Calculated properties

Formula  System  Theory  Remark  Nuclear quadrupole coupling constant C_Q of ²H [MHz]  Electric field gradient asymmetry parameter
InGaZnO4 (amorphous)  H atom (neighbours Ga at 1.62 Å (which has 3 O), In at 2.21 Å (5 O); nearest O at 2.58 and 2.96 Å) at an O vacancy holding two H (charge +2; as one H on metal and a hydroxyl; the missing O was bonded to 2 In and 1 Ga; nearest metals Ga at 1.8 Å, In at 2.1 Å, In at 3.0 Å, Ga at 3.7 Å and Ga at 3.7 Å)  HSE06 on r²SCAN geometries  such values missed their lab check, which had only other elements; a learned potential made the glass  0.061  0.35